Calculated properties

tetragonal Ta8Sn(100) slab (space group I4/mmm), 14.7 Å film by r2SCAN -> electronic density of states near the Fermi level (within about 0.2 eV) 0.975 states/eV per atom
monoclinic Li2MgZrS4 (space group P2/m) by PBEsol -> compression modulus 57 GPa